[r2SCAN+rVV10] AlN(10-10), with one OH on each top Al and one H on each top N, Hf atom (bonded to 4 N, and to O of the surface) of intact adsorbed Hf(NMe2)4, coverage 1.08 per nm² (remark: the surface is metastable, as it has a lower form; at best metastable, as a reacted form is lower): length of the shortest hafnium–nitrogen bond = 2.04 Å, maximum bond distance r_max(Hf–N) = 2.11 Å, distance from adsorbate Hf to the bonded surface O atom = 2.40 Å, vertical distance above the highest heavy atom of the adsorbate-free surface = 2.4 Å